- AlAs8In7 (F-43m), element: In: PBEsol, harmonic root-mean-square displacement of In along one axis at 298 K by PBEsol 0.118 Å
- 1:2 ordered perovskite barium zinc tantalum oxide: r²SCAN lattice thermal conductivity along a at 300 K by the Boltzmann equation in r2SCAN 5.03 W/(m K), lattice thermal conductivity along b at 300 K by the Boltzmann equation in r2SCAN 5.03 W/(m K), lattice thermal conductivity along c at 300 K by the Boltzmann equation in r2SCAN 4.16 W/(m K), free path beyond which half of the heat is carried at 300 K by the Boltzmann equation in r2SCAN 10.2 nm, mean lattice thermal conductivity with one isotope of each element at 300 K by the Boltzmann equation in r2SCAN 4.77 W/(m K), share of the heat-carrying phonons' scattering that is by four-phonon collisions at 300 K by the Boltzmann equation in r2SCAN 8.4 %; vs observed: thermal conductivity 3.9 W/(m K) (complex perovskite, ceramic)
- C2ErW (Pnma): r²SCAN bulk modulus 224 GPa
- Al4O8Ti (C2/m): r2SCAN+rVV10 volume 10 Å³ per atom
- HgSSeZn (R3m): Boltzmann equation in r2SCAN+rVV10 share of the lattice thermal conductivity that is tunnelling between modes at 300 K by the Boltzmann equation in r2SCAN 5.00 %, ratio of the best direction's lattice thermal conductivity to the worst's at 300 K by the Boltzmann equation in r2SCAN 2.33, lattice thermal conductivity in its worst direction at 300 K by the Boltzmann equation in r2SCAN 0.87 W/(m K), mean width of the phonons, as a share of their frequency, at 300 K by the Boltzmann equation in r2SCAN 5.30 %, mean lattice thermal conductivity in r2SCAN with dispersion forces at 300 K 1.6 W/(m K)
- gamma-titanium monoaluminide (P4/mmm), (100)-oriented surface: r²SCAN surface energy 2.1 J/m²
- Li4MnNi3O16P4 (Pm): r2SCAN+U largest atomic moment 4.21 μB, magnetisation 0.12 T, lead of parallel spins over the best other order -11 meV per magnetic atom
- HgNSc3 (Pm-3m): r²SCAN calculated band gap 0.0 eV